Crystal & System & Theory & Remark & Result \\
\hline
α-cristobalite SiO2(101) with 4.9 single silanols per nm² & band of the Hf-N stretch of N bonded to two C and Hf (mixed with the rock of CH3 bonded to N; one mode per cell) at the reacting site before the step O-Hf(C5H5)(NMe2)2* → O-HfH(C5H5)(NMe2)* + MeN=CH2 (earlier: HfCp(NMe2)3 binds at O-H and loses NMe2 as HNMe2), 1.6 nm² cell & DFT (PBEsol) & not checked against measurements; rough, from few k-points & in-plane IR intensity per cell (x + y) 20 km/mol \\
β-Si$_{3}$N$_{4}$(0001) surface terminated with 6.0 NH$_{2}$ and 6.0 NH per nm² & band of the bend of NH bonded to two Si (mixed with the antisymmetric Si-N stretch of NH bonded to two Si; the 2nd highest in wavenumber of 3 such; one mode per cell) at the reacting site after the step Mo(CO)6 → Mo(CO)5* + CO, slab model with a cell area of 1.5 nm² & DFT (PBEsol) & not checked against measurements; the product may have lower forms & IR intensity per cell with the field normal to the surface 7.7 km/mol \\
H-terminated Si(100)-(2×1) (one H per dimer atom) & band of the rock of CH3 bonded to Si (mixed with the antisymmetric Si-C stretch of CH3 bonded to Si; the 2nd highest in wavenumber of 3 such; 2 modes per cell) at the reacting site after the step Si-H* + SiMe3Cl → Si-SiMe3* + HCl, slab model with a cell area of 1.2 nm² & r2SCAN+rVV10 & not checked against measurements; this method's intensities are noisy on Si and Ge, and weak ones by twofold or more; the product may have lower forms & IR intensity per cell with the field normal to the surface 0.0 km/mol \\
hydroxylated monoclinic HfO$_{2}$($\bar{1}$11) slab carrying 2.3 bridging and 2.3 terminal OH groups per square nanometer & band of the bend of OH bonded to Hf (one mode per cell) at the reacting site before the step O-H* + Hf(OMe)4 → O-Hf(OMe)3* + MeOH, slab model with a cell area of 1.3 nm² & r2SCAN+rVV10 & not checked against measurements & IR intensity per cell with the field normal to the surface 23 km/mol \\
hydroxylated α-Al2O3(0001), with 15.3 bridging OH per nm² & band of the bend of OH bonded to two Al (the highest in wavenumber of 4 such; one mode per cell) at the reacting site before the step O-H* + SiMe3Cl → O-SiMe3* + HCl, 1.4 nm² cell & rev-vdW-DF2 & not checked against measurements & IR intensity per cell with the field normal to the surface 15 km/mol \\
bare Ru(0001) & band of the scissor of NH2 bonded to two Ru (one mode per cell) at the reacting site after the step NH3 → NH2* + H* (NH3 dissociates at a bond to H), 1.0 nm² cell & r2SCAN+rVV10 & not checked against measurements; the product may have lower forms & IR intensity per cell with the field normal to the surface 30 km/mol \\
H-terminated 4H-SiC(11$\bar{2}$0) (apart from the reaction site) & band of the bend of SiH bonded to three C (the highest in wavenumber of 3 such; one mode per cell) at the reacting site after the step SiH4(g) → SiH3* + H* (at two bonded surface atoms (bare Si and bare C)), slab model with a cell area of 1.1 nm² & DFT (PBEsol) & not checked against measurements; the product may have lower forms & IR intensity per cell with the field normal to the surface 71 km/mol \\
clean AlAs(110) & band of the antisymmetric C-H stretch of CH3 bonded to C (6 modes per cell) at the reacting site after the step AsH2C(CH3)3(g) → AsHC(CH3)3* + H* (at two bonded surface atoms (bare Al and bare As)), slab model with a cell area of 1.4 nm² & DFT (PBEsol) & not checked against measurements; the product may have lower forms & IR intensity per cell with the field normal to the surface 37 km/mol \\
NH$_{2}$/H-terminated AlN(10$\bar{1}$0) (one NH$_{2}$ on each surface Al, one H on each surface N) & band of the antisymmetric N-H stretch of NH2 bonded to Al and Hf (one mode per cell) at the reacting site after the step N-H* + HfCl4 → N-HfCl3* + HCl, slab model with a cell area of 0.9 nm² & DFT (PBEsol) & not checked against measurements; the product may have lower forms; rough, from few k-points & in-plane IR intensity per cell (x + y) 30 km/mol \\